Calculated properties

formula  system  theory  result
[MnF<sub>4</sub>]²⁻ anion in water  tetrahedral, sextet  B3LYP-D4/C-PCM with no outer waters  bond distance between Mn and F 2.011 Å
[MnF(H<sub>2</sub>O)<sub>5</sub>]+ in water  octahedral, sextet  B3LYP-D4/C-PCM with no outer waters  bond distance between Mn and F 1.987 Å; distance from Mn to the nearest coordinated water oxygen 2.253 Å; maximum Mn–O(water) bond length 2.258 Å